Computed values

PBE run on Y₂Fe₂AlSb (space group Amm2) finished: electronic DOS in a window of about ±0.2 eV centered on the Fermi energy = 0.968 states/eV per atom, spin polarization near the Fermi level = -8.80 %, largest atomic spin magnetic moment = 1.761 Bohr magnetons
SCAN run on BiRuLa₂O₆ (space group R3), under 2.5 GPa pressure finished: electronic DOS in a window of about ±0.2 eV centered on the Fermi energy = 0.340 states/eV per atom, spin polarization near the Fermi level = -100 %, largest atomic spin magnetic moment = 0.801 Bohr magnetons
LDA run on Sn₂Ge₅Si₅ (space group P1), +2.25% [010]/[001] shear strain finished: computed band gap E_g = 0.00 eV
PET-OMat-S+D3(BJ) (machine-learned potential) run on VNbO₅ (space group Pm) finished: cell volume per atom = 12.6 Å³ per atom